DFT results

According to LAK on r2SCAN geometries, an In atom (bonded to 6 O at 2.10 to 2.27 Å) in amorphous-phase InGaZnO₄ (quenched structure 8, no defects) (remark: such values missed their lab check, which had only other elements; a learned potential made the glass; the sign means little, as η is near 1) has a nuclear quadrupole interaction constant C_Q(¹¹⁵In) of -146 MHz. At the ωB97M-V//ωB97X-D3(BJ) level, the gas-phase dissociation Si(vinyl)Cl3⁻ → Si(vinyl)Cl2 + Cl⁻ (remark: not checked against measurements) shows a dissociation energy D_0 of 1.55 eV.